DFT results

bare Co(0001), surface Co atom (bonded to H and 9 Co, and to Si of the adsorbate; 0.1 Å above the adsorbate-free surface's top heavy atom) beside the adsorbed product of the step SiH2Cl* → SiH2* + Cl* (earlier: SiH2Cl2 dissociates at its bond to Cl), coverage 1.19 per nm² / r2SCAN+rVV10 (remark: the product may have lower forms) / Co-H bond distance: 1.63 Å / minimum bond distance r_min(Co–Co): 2.42 Å / longest Co–Co bond length: 2.55 Å / distance from surface Co to the bonded Si atom of the adsorbate: 2.24 Å